Calculated properties

Crystal, Symmetry, Case, Method, Remark, Energy of formation [eV]
Cd4Zn4S5Te3, P3m1, "V_Te⁰ (next to 1 Cd and 3 Zn), supercell size: 48 atoms, reference: pure elements", AM05, doubtful: it includes the strain energy of another functional's geometry, 3.05